When Cu2CdGeS2Te2 [Fmm2] is calculated with r2SCAN, the E_form is -0.33 eV atom⁻¹. When BaMnAs [P4/nmm] is calculated with HSE06 (remark: doubtful: it relaxed to a cell whose proportions differ from the given one's by over 8%), the magnetization M is 1.34 μB per atom. When In5AlP6 [P3m1] is calculated with PBEsol, the atomic volume is 24.5 Å³ per atom. We ran PBEsol on Ti5W [P-1] and found that its E_form is 0.01 eV atom⁻¹.